HSE06 predicts that Ga4NAs2Sb [I-42m] (at 1 GPa) has an atomic volume of 20.2 Å³/atom.

PBEsol gives AlB2-type MgB$_2$ [P6/mmm, no. 191] (-1.5% uniaxial deformation along [11$\bar{2}$0]) a near-Fermi-level density of states (DOS, window half-width ≈ 0.2 eV) of 0.230 states/eV per atom, a Fermi velocity averaged over the Fermi surface of 8.486 10⁵ m/s, a strain energy per atom of 2.630 meV atom⁻¹ and a uniaxial tensile stress (negative in compression) of -6.194 GPa.

r²SCAN predicts that CoNi$_2$Ga$_3$ [P4/mmm, no. 123] has a lowest zone-center optical phonon frequency (negative if imaginary) of 108.7 cm^-1.

r²SCAN predicts that LuScNb$_2$O$_8$ [Cm, no. 8] (remark: without LO-TO splitting) has a highest optical phonon frequency at Γ of 880 cm^-1.

r²SCAN predicts that Sr$_3$CaCl$_4$Br$_4$ [Cm, no. 8] has an average high-frequency dielectric constant of 2.859 and a mean long-wavelength refractive index of 1.691.

HSE06 gives HP3-SiS$_2$ a calculated band gap of 4.20 eV.

LDA gives BaSrAuSb [F-43m] an electron effective mass m* of 0.12 m₀.

PBEsol predicts that BaAuGa$_2$Al [I$\bar{4}$m2, no. 119] has a lowest zone-center optical phonon frequency (negative if imaginary) of 40.46 cm^-1.

MACE-MPA-0 (machine-learned potential) predicts that AgAuO$_2$ [Pmmm, no. 47] has an atomic volume of 15.3 Å³/atom.

r²SCAN gives ordered Mg$_{0.5}$Cd$_{0.5}$Se [P$\bar{4}$m2, no. 115] ((100) biaxial strain, ε = -0.75%) a cell length c of 11.95 Å, a density of 4.476 g/cc, a mean nearest-neighbour (NN) spacing of 2.598 Å, a minimum first-shell distance around Mg of 2.567 Å, a longest Mg bond length in the first coordination shell of 2.580 Å and a strain along the (100) plane normal of 0.733 %.

optPBE-vdW predicts that GaCl$_2$I [C2/m, no. 12] (at p = 4.5 GPa) has an atomic volume of 27.3 Å³/atom.

PBEsol predicts that KAuGe$_2$ [P4/mmm, no. 123] (remark: doubtful: the gap is so narrow that the bands may be inverted) has an electron effective mass m* of 0.42 m₀.